Simulation summary

1. CaMgIn (Pnma): HSE06 calculated E$_g$ 0.0 eV